First-principles data

r2SCAN on HSE06 geometries gives Al_{Ti}-F_{O} in anatase titanium dioxide (charge +1, spin 1/2, about C1 symmetry, nucleus: Ti with 6 O at 1.88 to 2.28 Å, 2.28 Å from the atom with the most spin) (remark: a lower, rearranged state exists; in a test radical the isotropic part was over 25% off the all-electron value) an isotropic ⁴⁷Ti hyperfine coupling a of 2.53 MHz and an axial ⁴⁷Ti hyperfine coupling b (A∥ = a + 2b) of -0.08 MHz.